Simulation summary

compound  symmetry  system  method  remark  bulk modulus K [GPa]  experiment
BeCP2  I-42d  -  r2SCAN  -  45  -
gamma-MnO2  C2/m  -  MACE-MPA-0 (machine-learned potential)  not the ground state  119  MnO2 (phase not stated): bulk modulus 340 GPa (polycrystal, adiabatic, Birch-Murnaghan fit, initial density 4.31 g/cm3, shock-wave Hugoniot)
CoAu2Ga2  P3m1  -  PET-OMat-S (machine-learned potential)  -  104  -
Mg4Pt3Cd  P4/mmm  -  PET-OMat-S (machine-learned potential)  -  96  -
Ag2CuIn  P4/mmm  -  MACE-MPA-0 (machine-learned potential)  -  80  -
BaEu4Y4  I4/mmm  -  PBEsol  -  25  -
Ni5PbGe  P4/mmm  at the lattice parameters of Pt5PbGe  HSEsol  -  30  -
BeHgZnCdS4  Cm  -  PET-OMAD-S (machine-learned potential)  -  70  -
NbCo6Cu5  Cmmm  -  PBEsol  -  204  -
YRu2BP  Cmcm  -  PBEsol  -  200  -
VCu2  Immm  -  PET-OMat-S (machine-learned potential)  -  161  -
NbPt6Ga  P4/mmm  -  r2SCAN  -  251  -
HgBe3S3Te  P3m1  -  PBEsol  -  72  -
TiFe2Zn  P4/mmm  -  r2SCAN  doubtful  128  -
Pd3Cd  Pm-3m  at the lattice parameters of Pd3In  PET-MAD-S 1.6 (machine-learned potential)  -  134  -
Ca2CoPO6  Fm-3m  -  PBEsol  -  190  -
NbRu2Al  P4/mmm  -  MACE-MPA-0 (machine-learned potential)  -  262  -
Zr2AlO  P63/mmc  at the lattice parameters of Ti2AlO  PBEsol  -  332  -
MgCu2Zn3O6  P31m  -  MACE-MPA-0 (machine-learned potential)  -  123  -
AlTaNb2W4  C2/m  -  PET-OMat-S (machine-learned potential)  -  223  -
MoRu2Zn  Fm-3m  -  MACE-MPA-0 (machine-learned potential)  -  258  -
IrPtNiGa  P4/nmm  -  MACE-MPA-0 (machine-learned potential)  -  221  -
TaPd5Si  P4/mmm  -  optB88-vdW  -  183  -
Ni7Li3  C2/m  -  MACE-MPA-0 (machine-learned potential)  -  117  -
TiMo6  Fmmm  -  EAM (force field)  -  230  -
NbCr3Al2C2  P3m1  -  HSE06  -  207  -
Ni4Cu5  I4/mmm  -  PBEsol  -  195  -
Fe6IrSi  R-3m  -  PET-OMat-S (machine-learned potential)  -  154  -
AsNi2GaO6  R3  -  r2SCAN  -  209  -
IrPd3  Pm-3m  on the lattice of IrRh3  PBEsol  -  319  -
Pt2Ag3  I4/mmm  -  r2SCAN  -  156  -
Fe5GaGe2  I4/mmm  -  LDA  -  249  -